Computed values

optB88-vdW run on quartz (SiO₂) [P3₁21], (0001) surface, 7.4 Å slab finished: ionization potential = 8.7 eV [lab value: SiO2 (amorphous): ionisation energy 9.4 eV]
DFT-HSE06 run on InAlS₃ [Cm], atomically thin sheet, 3-layer (remark: doubtful) finished: ionization potential = 7.1 eV
DFT (LDA) run on Ti₂NbN₃(10-10) surface [P-3m1], 7.8 Å slab finished: density of states within about 0.2 eV of the Fermi level = 0.542 states/eV per atom
LDA (VWN) run on Th₂Ga(1 0 0) surface [I4/mcm], 11.2 Å slab (remark: doubtful) finished: density of states within about 0.2 eV of the Fermi level = 1.312 states/eV per atom